DFT results

Cs2CdMnF6 in Fm-3m; r2SCAN meta-GGA; density 5.35 g/cm³; energy above competing phases -3 meV/atom; cohesive energy 3.95 eV/atom